Computed values

tetragonal intermetallic InMn$_{2}$Rh$_{3}$ [P4/mmm], -1.6% uniaxial strain along [001]; PBEsol; mean transverse strain: 0.590 %
trigonal Mg$_{2}$SiO$_{4}$ (dimagnesium silicate) [P$\bar{3}$m1], -1.5% uniaxial strain along [1-100]; PET-OMAD-S (machine-learned potential); energy relative to the unstrained cell: 1.019 meV/atom; uniaxial stress, positive in tension: -2.153 GPa
tetragonal As$_{3}$Ga$_{4}$Sb [P$\bar{4}$m2], on the lattice of In4As3Sb; r2SCAN; theoretical band gap: 0.00 eV; vs experiment: GaAs0.75Sb0.25 (alloy, F-43m): band gap 1.08 eV (film, 300 K, photoemission)
tetragonal Ca$_{2}$TaIr$_{4}$Si$_{3}$ (calcium tantalum iridium silicide) [P$\bar{4}$m2]; optB86b-vdW (remark: doubtful: it includes the strain energy of another functional's geometry); energy of formation: -0.81 eV/atom
TiSn3S4Te4 [C2], +1.5% biaxial strain in the (100) plane; PET-MAD-S 1.6 (machine-learned potential); volume: 28.1 Å³/atom
C2CuN2Se2 [P21/c], on the lattice of C2HgN2Se2; r2SCAN; density of states within about 0.4 eV of the Fermi level: 0.309 states/eV per atom; spin polarisation near the Fermi level: -45.22 %; largest spin moment on one atom: 0.330 μB
orthorhombic Fe$_{2}$Au$_{5}$Si (iron gold silicide) [Pbam]; optB86b-vdW (remark: not the ground state; doubtful: it includes the strain energy of another functional's geometry); energy of formation: 0.19 eV/atom
TaFeB2 [Pnma], on the lattice of MoFeB2; r2SCAN; mean distance to the nearest neighbour: 1.959 Å; mean distance from the Ta site to its 14 nearest neighbours: 2.543 Å